Crystal & Space group & Method & Result \\
\hline
Nb2C (niobium hemicarbide) & #62 & r2SCAN & interband part of Im ε(ω) at a photon energy of 0.5 eV 58; interband part of Im ε(ω) at a photon energy of 0.75 eV 47; interband part of Im ε(ω) at a photon energy of 1 eV 39; interband part of Im ε(ω) at a photon energy of 1.25 eV 32; interband part of Im ε(ω) at a photon energy of 1.5 eV 30; interband part of Im ε(ω) at a photon energy of 2 eV 24 \\
MnCo3 & I4/mmm & r2SCAN & interband part of Im ε(ω) at a photon energy of 3 eV 14; interband part of Im ε(ω) at a photon energy of 5 eV 7.7 \\
AgMg3Ba4 & #123 & r2SCAN & interband part of Im ε(ω) at a photon energy of 0.5 eV 38; interband part of Im ε(ω) at a photon energy of 0.75 eV 29; interband part of Im ε(ω) at a photon energy of 1 eV 16; interband part of Im ε(ω) at a photon energy of 1.25 eV 9.4; interband part of Im ε(ω) at a photon energy of 1.5 eV 6.8; interband part of Im ε(ω) at a photon energy of 2 eV 11 \\
Al4Pt3Y2Si & #115 & r2SCAN & interband part of Im ε(ω) at a photon energy of 0.5 eV 53; interband part of Im ε(ω) at a photon energy of 0.75 eV 43; interband part of Im ε(ω) at a photon energy of 1 eV 39; interband part of Im ε(ω) at a photon energy of 1.25 eV 25; interband part of Im ε(ω) at a photon energy of 1.5 eV 16; interband part of Im ε(ω) at a photon energy of 2 eV 16 \\
Mo3Sc & #71 & r2SCAN & interband part of Im ε(ω) at a photon energy of 0.5 eV 86; interband part of Im ε(ω) at a photon energy of 0.75 eV 53; interband part of Im ε(ω) at a photon energy of 1 eV 48; interband part of Im ε(ω) at a photon energy of 1.25 eV 41; interband part of Im ε(ω) at a photon energy of 1.5 eV 39; interband part of Im ε(ω) at a photon energy of 2 eV 32 \\
Au4Ag4Ge & #139 & r2SCAN & interband part of Im ε(ω) at a photon energy of 0.5 eV 92; interband part of Im ε(ω) at a photon energy of 0.75 eV 62; interband part of Im ε(ω) at a photon energy of 1 eV 46; interband part of Im ε(ω) at a photon energy of 1.25 eV 35; interband part of Im ε(ω) at a photon energy of 1.5 eV 25; interband part of Im ε(ω) at a photon energy of 2 eV 10 \\
Ru3Sm2Ge5 & #72 & r2SCAN & interband part of Im ε(ω) at a photon energy of 3 eV 14; interband part of Im ε(ω) at a photon energy of 5 eV 11 \\
HfMgSc2 & #123 & r2SCAN & interband part of Im ε(ω) at a photon energy of 3 eV 12; interband part of Im ε(ω) at a photon energy of 5 eV 4.9 \\